First-principles data

Formula & Symmetry & Case & measured & Functional & Remark & Result \\
\hline
CrYI & P$\bar{3}$m1 & double counting: following, kelvin: 600 & - & PBEsol+DMFT at 600 K & - & DMFT magnetic-ion character of the band-edge states (lesser of the two edge values, 0 if there is no gap or a broad band defines it) 0.0 % \\
wilhelmkleinite (ZnFe$_2$As$_2$O$_{10}$H$_2$) & - & - & - & r2SCAN+U & - & largest local moment 3.96 μ_B; saturation magnetisation μ_0M_s 0.00 T; magnetic energy difference ΔE = E$_{other}$ − E$_{FM}$ (lowest-energy other order) -44 meV per magnetic atom \\
Ni$_3$Fe$_3$Ge$_2$ & P$\bar{4}$m2 & - & - & DFT-r2SCAN & - & ρ$_{calc}$ 8.64 g/cc; E$_{coh}$ 4.61 eV atom⁻¹; total density of states (TDOS) at E$_F$ 0.523 per eV per atom \\
Tm2In & P63/mmc & compare: mixture & - & DFT (LDA) & 4f moments left out & largest atomic magnetic moment in the local density approximation 0.00 μ_B \\
RbCu2I3 & Cmcm & - & - & r2SCAN+rVV10 & - & shear modulus μ 8 GPa; E 22 GPa \\
AuCrS2 & R-3m & - & - & DFT-PBE & - & ρ$_{calc}$ 6.78 g/cc; E$_{coh}$ 3.85 eV atom⁻¹ \\
Ag$_2$K$_2$F$_9$ & Cm & - & - & DFT-r2SCAN & - & calculated minimum vertical gap between the valence and conduction bands 0.97 eV \\
BaBeO$_4$H$_4$ & I4$_1$/a & - & - & r2SCAN+rVV10 & - & atomic volume 9.7 A^3/atom \\
LuOBr & P4/nmm & - & - & GW (G0W0@r2SCAN) & - & calculated band gap 6.42 eV \\
ScTaFe4 & P-3m1 & - & - & DFT-PBE & - & magnetization M 0.97 μB/atom \\
sodium borofluoride & I$\bar{4}$ & - & NaBF4 (ferruccite, Cmcm): density 2.511 g/cm³ (calculated from unit cell, X-ray density) & DFT-r2SCAN & - & ρ$_{calc}$ 1.39 g/cc; E$_{coh}$ 4.91 eV atom⁻¹ \\
Mn$_2$YPO & Cmcm & - & - & r2SCAN+rVV10 & - & largest local moment 3.47 μ_B; saturation magnetisation μ_0M_s 0.11 T; spin polarization ratio at the Fermi energy (absolute value) 8 % \\